monoclinic P21/c HfO2 with 3.12% Sn substitution on the cation sublattice and 1.56% uncompensated vacancies on the O sublattice, stress-free, Hf31SnO63 SQS supercell, one configuration; DFT-HSE06 (remark: not checked against measurements); ε_r^S (static, mean): 17.7; mean high-frequency relative permittivity: 4.37; lowest eigenvalue of the clamped static dielectric tensor: 15.0; middle principal static relative permittivity at fixed strain: 18.3; maximum principal static dielectric constant, strain-clamped: 19.8
fluorinated (-111)-oriented slab of monoclinic ZrO2 with 18.0 × 10¹⁴ fluorine atoms per cm², ligand transfer F* + SiCl4 → Cl* + SiFCl3, which hands Cl to a top Zr atom (originally bonded to 5 F and 3 O), 1.33 nm² supercell; ωB97M-V//r2SCAN+rVV10 (remark: r2SCAN+rVV10 missed its lab check on barriers; a higher saddle may lie on the way; includes a rearrangement after desorption; the starting site has a lower form; the surface is metastable, as it has a lower form); largest cumulative energy rise from any state to a later one on the reaction and desorption pathway: 0.83 eV
clean amorphous InGaZnO4 surface, surface Ga atom (bonded to 3 O, and to C of the adsorbate; 1.0 Å below the adsorbate-free surface's top heavy atom) beside reacted AlEt3 (split into C4H10Al (on O) and C2H5 (on Ga)), coverage 0.86 × 10¹⁴ cm⁻²; r2SCAN+rVV10 (remark: one small patch, and a learned potential made the glass; other products may be lower); shortest Ga–O bond length: 1.85 Å; maximum Ga–O bond length: 1.94 Å; d(Ga–C_ads): 1.95 Å
copper in #225, Sc at a substitutional site; LAK + defect scattering theory; specific residual resistivity (dilute limit): 6.26 μΩ cm per at.%